| compound | system | theory | remark | result |
|---|---|---|---|---|
| clean NiSi(010) surface (indexed in Pnma with b as the shortest axis) | F atom (in F2S; bonded to S; F-S 1.62 Å) of reacted SF4 (split into F2S (on Ni) and 2 × F (on Si)), coverage 0.89 per nm² | r2SCAN on r2SCAN+rVV10 geometries | the thin slab distorts; the surface is metastable, as it has a lower form; other products may be lower | ground-state partial charge on F from Bader analysis -0.67 e; Q_Bader of F (final state, incl. core-hole charge) -0.01 e; adsorbate Bader electron gain in the core-hole state (overstates charge transfer) 0.76 |
| AlN(0001), with three F for every four top Al atoms | surface F atom (bonded to Al; accepting an H bond from O; level with the adsorbate-free surface's top heavy atom) beside intact adsorbed acetic acid, coverage 1.00 per nm² | r2SCAN on r2SCAN+rVV10 geometries | the slab has an unscreened polarization field; a bond of the surface opens | ground-state partial charge on F from Bader analysis -0.83 e; Q_Bader of F (final state, incl. core-hole charge) -0.02 e |
| surface-fluorinated monoclinic HfO₂(001) bearing 7.6 bridging fluorine atoms per square nanometer | F atom (bonded to C, and to Hf of the surface) of intact adsorbed CHF3, coverage 0.95 per nm² | r2SCAN on r2SCAN+rVV10 geometries | one of several forms of this termination; the surface is metastable, as it has a lower form | ground-state partial charge on F from Bader analysis -0.67 e; Q_Bader of F (final state, incl. core-hole charge) 0.04 e; adsorbate Bader electron gain in the core-hole state (overstates charge transfer) 0.09 |
| surface-hydroxylated m-ZrO₂(1̄11) (4.5 OH_br/nm²) | F atom (bonded to N; one of 3 alike) of intact adsorbed NF3, coverage 0.75 per nm² | r2SCAN on r2SCAN+rVV10 geometries | at best metastable, as a reacted form is lower | ground-state partial charge on F from Bader analysis -0.30 e |